DFT results

Q: What does GLLB-SC give for monoclinic InCu2ScO4 (space group C2/m, No. 12) (uniaxial [001] strain of +1.5%) (remark: doubtful)?
A: The hole effective mass (harmonic mean over directions) is 3.395 mₑ.

Task: estimate the PBEsol+U result for TiSiO4 (space group P2) (+3% biaxial strain in the (100) plane, other dimensions held) (remark: doubtful: the result may have an error that comes from the set-up or the analysis).
Answer: hole effective mass (harmonic mean over directions) 2.761 mₑ

Q: What does DFT (LDA) give for tetragonal GaScN2 (space group P-4m2, No. 115) (+4.5% [100] uniaxial strain, lateral dimensions fixed)?
A: The hole effective mass (harmonic mean over directions) is 1.287 mₑ, the ΔE vs. the undeformed cell is 21.02 meV/atom and the tension-positive uniaxial stress is 11.42 GPa.

Task: estimate the PBEsol+SOC result for fluorite CdF2 (space group Fm-3m, No. 225) (remark: doubtful).
Answer: hole effective mass (harmonic mean over directions) 2.796 mₑ

Q: What does DFT (LDA) give for tetragonal Sn3ZnO4 (space group P4mm, No. 99)?
A: The hole effective mass (harmonic mean over directions) is 0.955 mₑ.

Task: estimate the DFT-PBEsol result for orthorhombic Zr2ScNaO6 (space group Pmm2, No. 25).
Answer: hole effective mass (harmonic mean over directions) 1.880 mₑ

Q: What does DFT (LDA) give for rhombohedral Pb3Ge2Te5 (space group R-3m, No. 166)?
A: The hole effective mass (harmonic mean over directions) is 0.088 mₑ.

Task: estimate the revTPSS result for monoclinic AlGa3In2N6 (space group Cm, No. 8) ((001) biaxial strain, ε = +3%).
Answer: hole effective mass (harmonic mean over directions) 0.347 mₑ